Computed values

rock-salt SiC | SCAN (remark: doubtful: it includes the strain energy of another functional's geometry) | ΔE relative to P3m1: 824.7 meV atom⁻¹
zinc-blende GeC | WC (remark: doubtful: it includes the strain energy of another functional's geometry) | ΔE relative to P3m1: -0.36 meV atom⁻¹
NbTi (space group R-3m, No. 166) | PET-OMat-S (machine-learned potential) | ΔE relative to P3m1: 8.67 meV atom⁻¹
ordered Cd0.5Zn0.5S (space group P-4m2, No. 115) | GGA-PBEsol | ΔE relative to P3m1: -16.18 meV atom⁻¹
wurtzite SiGe (space group P63mc) | revPBE (remark: doubtful: it includes the strain energy of another functional's geometry) | ΔE relative to P3m1: 8.95 meV atom⁻¹
ordered ZnS0.5Se0.5 (space group R3m, No. 160) | GGA-PBEsol (remark: doubtful: it includes the strain energy of another functional's geometry) | ΔE relative to P3m1: -3.50 meV atom⁻¹
InScN2 (space group I-42d) | DFT-LDA (remark: doubtful: it includes the strain energy of another functional's geometry) | ΔE relative to P3m1: 26.57 meV atom⁻¹
AlLiO2 (space group R3m, No. 160) | GGA-PBE | ΔE relative to P3m1: -147.6 meV atom⁻¹